Calculated properties

DFT (r2SCAN) predicts that neutral antisite W on the Pt sublattice (W_Pt) (site 2 of 5) in Pt14RhW [#123] (32-site supercell) has a mean outward shift of the defect site's first shell of neighbours of -0.061 Å and a largest shift of a host atom of 0.064 Å.

DFT (r2SCAN) gives a neutral missing Mo atom (Va_Mo) (next to 5 Mo and 3 V) in Mo6V [#166] (28-site supercell) a mean outward shift of the defect site's first shell of neighbours of -0.021 Å and a largest shift of a host atom of 0.033 Å.

DFT (r2SCAN) gives a neutral missing O atom (v_O) (site 2 of 4) in Ir2TiWO8 [#35] (24-site supercell) a mean outward shift of the defect site's first shell of neighbours of -0.356 Å and a largest shift of a host atom of 0.648 Å.

DFT (PBEsol) gives a neutral missing Ra atom (v_Ra) in Bi2Mn2Ra [#139] (25-site supercell) a mean outward shift of the defect site's first shell of neighbours of -0.036 Å and a largest shift of a host atom of 0.093 Å.

DFT (r2SCAN) predicts that a neutral missing Ti atom (v_Ti) in TiZrN2 [#164] (32-site supercell) has a mean outward shift of the defect site's first shell of neighbours of 0.115 Å and a largest shift of a host atom of 0.118 Å.

DFT (r2SCAN) predicts that a neutral missing La atom (v_La) in YLaP2 [#166] (28-site supercell) has a mean outward shift of the defect site's first shell of neighbours of 0.097 Å and a largest shift of a host atom of 0.102 Å.

DFT (r2SCAN) gives a neutral missing Y atom (v_Y) in GaYLa2N [#123] (30-site supercell) a mean outward shift of the defect site's first shell of neighbours of 0.221 Å and a largest shift of a host atom of 0.521 Å.

DFT (r2SCAN) predicts that a neutral Y vacancy (next to 3 Sn, 3 Te and 2 Y) in Y10Sn3Te3 [P-62m] (32-atom cell) has a mean outward shift of the defect site's first shell of neighbours of -0.043 Å and a largest shift of a host atom of 0.227 Å.